| crystal | system | theory | remark | result |
|---|---|---|---|---|
| uncovered (111) face of palladium | Al atom (in C2H5Al; bonded to C, and to 3 Pd of the surface) of reacted AlEt3 (split into C2H5Al (on Pd) and 2 × C2H5 (on Pd)), adsorbate coverage of 0.95 per nm² | r²SCAN ΔSCF on r²SCAN+rVV10 geometries | not checked against measurements; other products may be lower | core-level Al 2p3/2 binding-energy shift (relative to Al bonded to 3 C in gaseous AlEt3, after adding the adsorbate-free surface's work function) -1.41 eV; initial-state part of the Al 2p3/2 shift (relative to Al bonded to 3 C in gaseous AlEt3, after adding the adsorbate-free surface's work function) 1.73 eV; final-state (screening) part of the Al 2p3/2 shift (relative to Al bonded to 3 C in gaseous AlEt3, after adding the adsorbate-free surface's work function) -3.14 eV |
| amorphous Al₂O₃ bearing 7.2 OH groups per square nanometer | surface Al atom (bonded to 5 O, and to N of the adsorbate; 1.9 Å below the adsorbate-free surface's top heavy atom) beside intact adsorbed (3-aminopropyl)triethoxysilane, adsorbate coverage of 0.45 per nm² | r²SCAN ΔSCF on r²SCAN+rVV10 geometries | its lab check passed, but had no case like this; one small patch, and a learned potential made the glass; the surface is metastable, as it has a lower form | ΔEB(Al 2p3/2) relative to the substrate line 0.39 eV; Al 2p3/2 XPS shift due to initial-state effects, measured from the substrate's own peak 0.34 eV; relaxation contribution to the Al 2p3/2 chemical shift with respect to the substrate peak 0.05 eV |
| F/AlN(0001) at θ = 0.75 F per surface Al | surface Al atom (bonded to 3 N and F; 1.8 Å below the adsorbate-free surface's top heavy atom; Al-N 1.87 to 1.93 Å, Al-F 1.91 Å) beside intact adsorbed Hf(NMe2)4, adsorbate coverage of 1.00 per nm² | HSE06 ΔSCF on r²SCAN+rVV10 geometries | its lab check passed, but had no case like this; the slab has an unscreened polarization field; partly dissociated, with a bond stretched by over 18%; the slab's own field lowers the top's lines by roughly 0.55 eV against the substrate's; a bond of the surface opens | ΔEB(Al 2p3/2) relative to the substrate line 0.82 eV |
| bare, unpassivated (110) RuAl | surface Al atom (bonded to 6 Ru and 3 Al, and to Ru of the adsorbate; 0.1 Å below the adsorbate-free surface's top heavy atom; one of 2 alike) beside intact adsorbed (2,4-dimethylpentadienyl)(ethylcyclopentadienyl)ruthenium, adsorbate coverage of 1.00 per nm² | r²SCAN ΔSCF on r²SCAN+rVV10 geometries | its lab check passed, but had no case like this; partly dissociated, with a bond stretched by over 18% | ΔEB(Al 2p3/2) relative to the substrate line 0.09 eV; Al 2p3/2 XPS shift due to initial-state effects, measured from the substrate's own peak 0.24 eV; relaxation contribution to the Al 2p3/2 chemical shift with respect to the substrate peak -0.15 eV |
| uncovered (0001) face of ruthenium | Al atom (bonded to 3 Ru of the surface) of the adsorbed product of the step AlMe2* → AlMe* + Me* (earlier: AlMe3 monomer dissociates at its bond to Me), adsorbate coverage of 0.99 per nm² | PBEsol ΔSCF on r²SCAN+rVV10 geometries | not checked against measurements; one Me had left the Al atom beforehand, which the equation doesn't show; the product may have lower forms | core-level Al 2p3/2 binding-energy shift (relative to Al bonded to 3 C in gaseous AlMe3, after adding the adsorbate-free surface's work function) -2.00 eV |
| Ge(100)-(2×1), with one H on each dimer atom | Al atom (in C2H6Al; bonded to 2 C, and to Ge of the surface) of the adsorbed product of the step Ge-H* + AlMe3 → Ge-AlMe2* + CH4, coverage 0.78 per nm² | HSE06 ΔSCF on r²SCAN+rVV10 geometries | not checked against measurements; the product may have lower forms | Al 2p3/2 core-level shift vs. Al bonded to 3 C in gas-phase Al(CH3)3 -1.29 eV |
| amorphous Ta₂O₅ bearing 4.7 OH groups per square nanometer | Al atom (in CH3Al; bonded to C, and to 3 O of the surface) of the adsorbed product of the step O-H* + O-AlMe2* → (O)2AlMe* + CH4 (earlier: AlMe3 monomer binds at O-H and loses Me as CH4), adsorbate coverage of 0.79 per nm² | r²SCAN ΔSCF on r²SCAN+rVV10 geometries | not checked against measurements; one small patch, and a learned potential made the glass; the surface is metastable, as it has a lower form; the product may have lower forms | Al 2p3/2 core-level shift vs. Al bonded to 3 C in gas-phase Al(CH3)3 -0.84 eV; initial-state effect on the Al 2p3/2 CLBE shift, referenced to Al bonded to 3 C in AlMe3 vapor 0.41 eV; final-state relaxation contribution to the Al 2p3/2 XPS shift relative to Al bonded to 3 C in the gas-phase AlMe3 molecule -1.25 eV |
| bare, unpassivated (10-10) GaN | Al atom (bonded to O and 2 C, and to N of the surface) of intact adsorbed AlMe2(OiPr), adsorbate coverage of 1.01 per nm² | HSE06 ΔSCF on r²SCAN+rVV10 geometries | not checked against measurements; at best metastable, as a reacted form is lower | Al 2p3/2 core-level binding energy shift ΔEB referenced to Al bonded to O and 2 C in the free Al(CH3)2(OiPr) molecule -2.01 eV |